Calculated properties

BaCrS2 in P4/nmm; PBE; volume: 24.0 Å³ per atom
K4Zn3In2Sb3 in P3m1; r2SCAN+rVV10; shear modulus: 15 GPa; Young's modulus E: 39 GPa
aluminum molybdenum fluoride (AlMoF6) in C2/m, #12; r2SCAN+U; mass density: 3.99 g cm⁻³; signed distance to the hull of all other phases (positive above): 125 meV atom⁻¹
Be3PN in Imma, #74; r2SCAN; net magnetic moment μ: 0.00 μB per atom
iron cobalt silicide (FeCoSi) in P-3m1, #164; r2SCAN+rVV10; net magnetic moment μ: 1.00 μB per atom
scandium chromium vanadium sulfide (ScCr2VS6) in R-3, #148; r2SCAN+rVV10; mass density: 3.55 g cm⁻³; signed distance to the hull of all other phases (positive above): 9 meV atom⁻¹; cohesion energy: 4.89 eV per atom
Th-Bi compound ThBi2 in P4/nmm, #129; r2SCAN; shear modulus: 31 GPa; Young's modulus E: 81 GPa
CdHfO3 in R32; PBE; net magnetic moment μ: 0.00 μB per atom